Calculated properties

We ran GGA-PBE on HfTiGeSi3 (space group C2) (-2.4% biaxial strain in the (010) plane) and found that its V/N is 15 Å³ per atom.